DFT results

When a neutral Si-on-Co antisite in ThCr2Si2-type SrCo2Si2 (I4/mmm) (25-atom cell) is calculated with optB86b-vdW, the density of states within about 0.4 eV of the Fermi level is 0.585 states/eV per atom. We ran WC on the hexagonal Rh3Pt (0001) surface (P63/mmc) (t_film = 8.8 Å) and found that its density of states within about 0.2 eV of the Fermi level is 2.085 states/eV per atom. We ran HSE on a neutral Rb vacancy (site 1 of 2) in Rb2CaThSe4 (P2/m) (32-atom cell, from the pure elements) (remark: doubtful: it includes the strain energy of another functional's geometry) and found that its defect formation energy is 3.60 eV. When the (100) surface of CsRbPdSe2 (Imm2) (3.8 Å film) is calculated with r²SCAN, the surface energy is 0.49 J/m2. We ran GGA-PBEsol on monoclinic CaPdGe (P21/c) and found that its density of states within about 0.4 eV of the Fermi level is 0.407 states/eV per atom, its shear modulus (Hill average) is 28.57 GPa, its Young's modulus (Hill average) is 74.98 GPa, its Poisson's ratio (Hill average) is 0.312, its longitudinal speed of sound in a polycrystal is 4.154 km/s and its transverse speed of sound in a polycrystal is 2.171 km/s. When orthorhombic MgCd2Hg2S5 (Imm2) is calculated with GGA-PBEsol, the computed smallest direct gap is 0.562 eV. When tetragonal CoPt2 (I41/amd) is calculated with HSE, the density of states within about 0.4 eV of the Fermi level is 0.399 states/eV per atom, the spin polarisation near the Fermi level is -12.49 % and the largest spin moment on one atom is 2.490 μB. When the orthorhombic Au3Sb2 (010) surface (Ibam) (t_film = 11.3 Å) is calculated with GGA-PBEsol, the surface energy is 0.48 J/m2. We ran HSEsol on hexagonal Ti5Pt3 (P63/mcm) and found that its density of states within about 0.4 eV of the Fermi level is 0.643 states/eV per atom. When the tetragonal NbW (100) surface (P4/nmm) (t_film = 11.3 Å) is calculated with HSE, the density of states within about 0.2 eV of the Fermi level is 0.680 states/eV per atom. When the neutral Ir vacancy (V_Ir) in tetragonal BaIr2BP (I4mm) (supercell size: 25 atoms, reference: pure elements) is calculated with PET-MAD-S 1.6 (machine-learned potential), the defect formation energy is 2.12 eV. We ran r²SCAN on triclinic Ge3Se5O (P1) and found that its volume is 25.5 Å³/atom. When the neutral Zr vacancy (V_Zr) in hexagonal Zr2Br3Cl3 (P-62m) (24-atom host supercell) is calculated with r2SCAN0, the computed widest gap near the Fermi level is 2.419 eV and the computed gap between filled and empty levels is 2.419 eV. When the tetragonal Hf3NbCN2 (100) surface (I4mm) (t_film = 6.7 Å) is calculated with r2SCAN+SOC, the work function is 2.93 eV. When substitutional P on the As site (P_As) in rhombohedral Sc8As3SeS4 (R-3m) (1 out of 6) is calculated with r²SCAN, the substitution energy is -0.35 eV. When double perovskite Sr2CoTeO6 is calculated with PBEsol+DMFT, the largest lasting moment of a d shell in the paramagnet is 2.838 μB and the largest instantaneous moment of a d shell is 2.869 μB.